Calculated properties

Calculations on a shorted capacitor of polar (Pca21) ZrO2 (001) between W(110) electrodes (8 cation planes thick, bcc W strained to fit the film, abrupt single-domain model, polarization counted from cubic fluorite, with 1/2 O removed and 1/2 N added for each outermost cation at its top interface, polarized away from the top interface, at the interface that the polarization points away from) with r²SCAN+rVV10 (remark: not checked against measurements) yield an areal density of contacts from the film's N to the electrode's W of 11.3 per nm², a shortest length of contacts from the film's N to the electrode's W of 2.01 Å, a mean length of contacts from the film's N to the electrode's W of 2.12 Å, an areal density of contacts from the film's O to the electrode's W of 8.8 per nm², a shortest length of contacts from the film's O to the electrode's W of 2.06 Å and a mean length of contacts from the film's O to the electrode's W of 2.14 Å.